{"formula": "HfTiZn2", "sg": "P4/mmm", "xc": "PBEsol+SOC", "remark": "doubtful: it includes the strain energy of another functional's geometry", "formation energy referenced to the P4/mmm phases of TiZn and HfZn [meV per atom]": 23.21}